1. tetragonal PdCuAl2 [#123], neutral Cu vacancy, cell size N_atoms = 32: hybrid DFT (HSE06) N(E) within ~0.4 eV of EF 0.175 states/eV per atom
2. ZnAlAsS [R3m], (11-20) surface, 5.9 Å film: HISS theoretical energy band gap 2.14 eV
3. monoclinic Y2ScAlO6 [#14], (010) surface plane, 11.1 Å thin film: HSE12 theoretical energy band gap 5.43 eV
4. In2MnZnF6 [Fm-3m]: hybrid DFT (HSE06) theoretical widest gap in the density of states around EF 3.709 eV, theoretical occupied-unoccupied gap 3.709 eV, highest spin moment of any atom 4.465 Bohr magnetons